DFT results

TaPI (P3m1); r²SCAN+D3(BJ); formation energy -0.4 eV atom⁻¹
Al4PBi2Sb (Pmm2); PET-OMat-S (machine-learned potential); formation energy -0.1 eV atom⁻¹